Computed values

We ran HSE06 on an O vacancy near the interface of Si4O5N2 on Si(001) (1.9 Å into the amorphous Si4O5N2 from interface 1, total charge 0, reaction: Si-Si + H2 → Si-H + H-Si) (remark: one path at one site in one model; not checked against measurements) and found that its Ea (forward) is 1.84 eV, its ETS − EFS is 2.17 eV and its energy of reaction (final minus initial state) is -0.33 eV.
When a Ge DB backed by three Ge atoms near the Ge(001)/Al₂O₃ interface (0.7 Å into the Ge from interface 1, the upper (001) face of Ge against Al2O3, total charge +1, reaction: among the atoms of Ge-H + H in a bond of the channel, a step that breaks Ge-Ge, Ge-H, Ge-O and Ge-H and forms Ge-Ge, Ge-O and O-H) is calculated with HISS (remark: one path at one site in one model; a more direct path may be much lower; an end point may not be fully relaxed; the start is hardly a minimum; more than one step, with one saddle converged; not checked against measurements), the Ea (forward) is 0.08 eV.